- bare Mo(110), band of the skeletal bend at CH bonded to two C and O (mixed with the rock of CH3 bonded to C; one mode per cell) at the reacting site after the step AlMe2(OiPr) → AlMe(OiPr)* + Me*, 1.1 nm² cell: rev-vdW-DF2 (remark: not checked against measurements; the product may have lower forms) integrated IR absorption intensity per cell, polarised along the surface normal 1.3 km/mol
- rhombohedral Bi2Te3 (R-3m), Nb on Bi's site: DFT-HSE06 nearest-neighbour Nb–Te distance, charge state +2 2.72 Å, Nb dopant offset from the lattice site at q = +2 0.11 Å, nearest-neighbour Nb–Te distance, charge state +1 2.81 Å, Nb dopant offset from the lattice site at q = +1 0.19 Å, nearest-neighbour Nb–Te distance, charge state 0 2.86 Å, Nb dopant offset from the lattice site at q = 0 0.24 Å
- cobalt (P6$_{3}$/mmc), step along the [$\bar{1}$2$\bar{1}$0] direction, of the type produced by an offcut toward (0001), on the (10$\bar{1}$1)-oriented surface, one-layer step derived from non-reconstructed vicinal (10$\bar{1}$2), 5.5 Å terraces capped by a narrowly spaced plane pair, second most energetically favorable edge termination at the PBEsol level, its lowest-coordination site being Co with 7 nearest neighbors: DFT-PBEsol drop in ledge energy per repeat length on geometry optimization 61 meV, number of extra broken bonds per step period relative to the terraces (2.92 Å cutoff) 1.44, periodicity L along the step direction 2.45 Å, ledge height 1.87 Å
- CH$_{3}$CH(CH$_{3}$)O(ads) → CH$_{3}$C(CH$_{3}$)O(ads) + H(ads) on C54-TiSi$_{2}$(131) (Si/Ti termination, a < b < c): r2SCAN+rVV10//rev-vdW-DF2 (remark: not checked against measurements) energy of reaction with all species adsorbed separately 0.49 eV
- reaction Co(iPr-dad)2* → Co(iPr-dad)* + iPr-dad* on Si-terminated CoSi2(111) precovered with 2.0 N(CH3)2 per nm², 1.49 nm² cell, iPr-dad: 1,4-diisopropyl-1,4-diazabutadiene: harmonic transition-state theory on r2SCAN+rVV10//rev-vdW-DF2 (remark: the same calculation in rev-vdW-DF2 missed its lab check on clean surfaces' barriers; the barrier may be too high, as the path starts above the reactants' lowest state; DFT didn't follow the whole path; may be too fast, as any rise to the separated fragments isn't counted) log10 k$_{fwd}$ (s⁻¹) at 200 °C -9.6, log10 k$_{fwd}$ (s⁻¹) at 300 °C -6.3, log10 k$_{fwd}$ (s⁻¹) at 400 °C -3.9, log10 γ (reaction probability per gas-phase collision with the surface, no blocking by the layer, 300 °C) -16.1
- non-crystalline HfO$_{2}$ on top of a single MoS$_{2}$ monolayer, O atom (bonded to 3 Hf at 2.07 to 2.24 Å; 0.0 Å from the defect's centre; 1.5 Å into the amorphous HfO2 from the interface) at an O dangling bond (backed by three Hf) (charge -1; 1.5 Å into the amorphous HfO2 from the interface) in a stack: PBEsol ΔSCF on HSE06+D3(BJ) geometries (remark: atoms' shifts narrowly missed their lab check; one small model of the interface) O 1s BE shift (reference: mean peak position inside the amorphous HfO$_{2}$, defect absent) -1.16 eV, initial-state contribution to the O 1s core-level shift relative to the mean line position inside defect-free amorphous HfO$_{2}$ -0.95 eV, final-state contribution to the O 1s core-level shift relative to the mean line inside defect-free amorphous HfO$_{2}$ -0.21 eV
- monoclinic ZrO2 (P21/c), Ge on Zr's site next to Ti on Zr's site, in its lowest form at each charge: DFT-r2SCAN (remark: not checked against measurements) relaxation volume at charge -2, Fermi level at the top of the valence band 6.4 Å3, relaxation volume (charge state -2, electron reservoir at the CBM) 6.1 Å3, linear strain dependence of the formation energy under in-plane biaxial tension on (001), defect charge -2, Fermi level pinned at the valence band edge -50 meV/%, strain derivative of the defect formation energy under uniaxial tension along [100], charge state -2, Fermi level at the VBM -112 meV/%
- bilayer of H-WSTe (Te-W-S from the bottom) on H-WSTe (S-W-Te from the bottom) sliding from AbA BcB to AbA CaC stacking, site order: bottom to top, uppercase = anion: rev-vdW-DF2 (remark: the same calculation in r2SCAN+rVV10 missed its lab check; sensitive to the choice of valence shells) shear domain-wall width w from the Frenkel-Kontorova (FK) model 4.35 nm